transition-state theory on optB88-vdW//r²SCAN+rVV10 gives Mo(CO)6 adsorbed on a full inhibitor layer of butylphosphonic acid (bound by BuPO3H2 + OH* → PC4H10O3* + H2O; 5.4 per nm²), less one molecule per cell, on OH-terminated amorphous Al2O3 (7.2 OH nm⁻²) (surface cell area 1.11 nm², p = 10 Pa) (remark: not checked against measurements; one patch of a glass that a learned potential made; the reference layer relaxed to a lower form; the slab has a lower form; with estimated vibrations) a log10 of the equilibrium fractional coverage by the intact molecule at 250 °C, ignoring reactions of -5.3.
r²SCAN ΔSCF on r²SCAN+rVV10 geometries gives a surface Al atom (bonded to 3 N, and to N of the adsorbate; level with the adsorbate-free surface's top heavy atom) beside intact adsorbed pyridine on clean AlN(10-10) surface (coverage 1.08 × 10¹⁴ cm⁻²) (remark: its lab check passed, but had no case like this; its calibration, in a metal, may not carry over) a BE(Al 2p3/2) relative to E_vac of the surface prior to adsorption (single-line experimental calibration) of 77.95 eV.
r²SCAN gives a nearest-neighbor N_i–O_i pair in elemental silicon (charge +1, Cs symmetry, local vibrational mode: the 2nd highest of 6) a harmonic vibrational frequency of 817 cm-1, a harmonic wavenumber for a supercell of 64 lattice sites with single-k-point sampling of 820 cm-1, a harmonic LVM frequency (defect nitrogen as ¹⁵N instead of ¹⁴N) of 798 cm-1, a harmonic LVM frequency with the defect's ¹⁶O replaced by ¹⁸O of 816 cm-1 and a harmonic wavenumber for ²⁸Si → ³⁰Si substitution at a site 1.72 Å from the N atom of the defect of 812 cm-1.
r²SCAN ΔSCF on r²SCAN+rVV10 geometries predicts that an N atom (bonded to O of the surface) of reacted NF3 (split into NO (with O from the slab, with no bond to the surface) and 3 × F (on Ir)) on Ir(111)-(2×2)-O (θ = 1/4, fcc sites) (coverage 0.98 × 10¹⁴ cm⁻²) (remark: not checked against measurements; other products may be lower) has an E_B(N 1s) + Φ(adsorbate-free surface) − E_B(N 1s of N bonded to 3 F in gas-phase NF3) of -7.71 eV, an initial-state contribution to ΔCEBE(N 1s) w.r.t. N bonded to 3 F in an isolated NF3 molecule, with the work function φ of the adsorbate-free slab added of -0.91 eV and a core-hole relaxation component of the nitrogen 1s binding energy shift relative to N bonded to 3 F in an isolated NF3 molecule, vacuum-aligned by adding the work function of the adsorbate-free slab of -6.80 eV.
HSE predicts that NbPd2 [Immm] (r2SCAN structure, axes a < b < c) has a ballistic conductance per unit area across the (111) plane of 0.974 ×10¹⁵ S/m².
RPBE gives a 5-atom Cu cluster on Mo(110), with half a layer of O in threefold hollows (2×1) (lowest form found, unreacted with the surface) (remark: the same calculation in r2SCAN+rVV10 missed its lab check; a larger cell may hold a lower, longer shape; rests on an intact structure that is metastable against reacting with the surface) a fragmentation energy, N → 3 + 2 atoms, both fragments adsorbed of -0.17 eV.
HSE gives polar orthorhombic (Pca21) ZrO2 with Be on 3.12% of the cation sites and compensating vacancies on 1.56% of the O sites (stress-free, one quasi-random Zr31BeO63 cell) (remark: not checked against measurements) a computed band gap (counting any defect levels) of 5.28 eV.
r²SCAN ΔSCF on HSE06 geometries predicts that an O atom (bonded to 3 Zr at 2.04 to 2.10 Å; 6.1 Å into the amorphous ZrO2 from the interface) in a stack of a-ZrO2 on a-SiO2 (remark: atoms' shifts narrowly missed their lab check; one small model of the interface) has an O 1s binding energy shift relative to the average inside the amorphous ZrO2 of -0.05 eV.
GGA-PBEsol gives wurtzite Al0.75Sc0.25N in which Be replaces 4.17% of the cations and O replaces 4.17% of the anions (zero external stress, random alloy modelled by one Al34Sc12Be2N46O2 SQS) (remark: the same calculation in r2SCAN+rVV10 missed its lab check) a high-frequency dielectric constant perpendicular to the c axis of 5.11 and an electronic dielectric constant along [0001] of 5.41.
GGA-PBEsol predicts that the Pd_Al defect in B2 ruthenium monoaluminide [Pm-3m, cubic] (remark: not checked against measurements) has a diagonal component of the isotropic elastic dipole tensor, P_11 = P_22 = P_33 (positive for lattice expansion) of 3.2 eV.
r²SCAN predicts that an O atom (bonded to 1 In, 1 Ga and 2 Zn; 3.96 Å from the defect) at interstitial H (charge +1; as a hydroxyl; nearest metals Ga at 2.3 Å, Ga at 2.7 Å, Zn at 2.7 Å, In at 2.8 Å and Zn at 3.0 Å) in melt-quenched amorphous InGaZnO4 (quench rate 270 K/ps) (remark: not checked against measurements; a learned potential made the glass; without the cell's charged background, about 0.2 eV higher per unit of positive charge; with the core hole its sign may differ) has an initial-state O 1s core-level binding energy shift relative to the O average in the defect-free film of 0.88 eV and an initial-state O 1s core-level shift (CLS) from the same atom's binding energy in the pristine structure of 0.02 eV.
PBEsol on rescaled r²SCAN geometries (VASP) gives As on Ge's site at the extrinsic stacking fault on (111) in Ge [Fd-3m] (charge 0, with its carrier, as in a heavily doped crystal) (remark: not checked against measurements) a segregation energy at the site closest to the fault plane (negative = bound) of 0.008 eV and a segregation energy at the lowest-energy site near the fault (negative = bound) of -0.033 eV.
RPBE at r²SCAN's lattice predicts that a nearest-neighbor F_O–H_i pair in baddeleyite (zirconium(IV) oxide) (charge 0, at a 3-fold site of O, C1 symmetry, local vibrational mode: the highest of 3) has a harmonic wavenumber for a supercell of 72 lattice sites with single-k-point sampling of 1358 cm-1.
scalar-relativistic CCSD(T) predicts that an isolated pair of neutral Xe and Au atoms (lowest electronic state found, relative to the separate atoms) (remark: not checked against measurements) has a pair potential V(r) at r = 2 Å of 4.877 eV, a pair potential V(r) at r = 2.2 Å of 1.907 eV, a pair potential V(r) at r = 2.4 Å of 0.692 eV, a pair potential V(r) at r = 2.6 Å of 0.223 eV and a pair potential V(r) at r = 2.8 Å of 0.049 eV.
DD-r²SCAN gives the Br_O defect in monoclinic hafnium(IV) oxide (O site type: 3 × Hf at mean 2.08 Å, spin polarization 0 μB at q = +1 and 1 μB at q = 0) (remark: from an extrapolated curve; such barriers missed their lab check, and real ones can be far lower) a classical electron capture barrier at charge +1 from the configuration coordinate diagram of 0.00 eV and a Marcus barrier for electron capture in charge state +1 of 0.00 eV.
rev-vdW-DF2 predicts that the breakup of surface-bound CCC into adsorbed C2 and a C adatom on the aluminum-terminated (110) face of gamma-phase TiAl (remark: the surface itself rearranges; a much lower path may exist) has a C–C distance at the transition state (breaking bond) of 1.92 Å, a ν_imag of the transition state (magnitude, slab frozen) of 325 cm-1, a net Bader charge on the adsorbate in the activated complex of -4.10 e and a ZPE correction to E_a,fwd of -0.06 eV.